## CsTlI2Br6 (space group P-1)
r2SCAN+rVV10 results
average volume per atom: 38.9 Å³ per atom

## Y3CoSn2 (space group Pnma)
r²SCAN results
average volume per atom: 25.5 Å³ per atom